First-principles data

| crystal | space group | case | lab value | functional | remark | top optical phonon [cm⁻¹] |
|---|---|---|---|---|---|---|
| HfO2 | Pnma, orthorhombic | on the lattice of TiO2 | unstrained HfO2 (monoclinic, P21/c): highest zone-centre phonon 774 cm⁻¹ (highest Raman-active mode, Raman spectroscopy) | PBE | without LO-TO splitting | 872 |